## RbLiCrCl6 (space group C2, No. 5)
r2SCAN+U+rVV10 results
density of states effective mass for electrons: 2.1 mₑ
Nc at 300 K: 7.5e+19 cm⁻³
energy difference from the first conduction band to the next with the same spin: 2.25 eV
separation between the spin-up and spin-down conduction band minima: 2.56 eV
hole mass: 6.0 mₑ
mdh*: 4.8 mₑ

## Ag3PuI2F6 (space group C2/m, No. 12)
r²SCAN results
bandgap calculated with spin–orbit coupling (SOC): 0.00 eV